Compound & Symmetry & Functional & Volume [Å³/atom] \\
\hline
LiGaTe2 & Pna21 & DFT-r2SCAN & 30.2 \\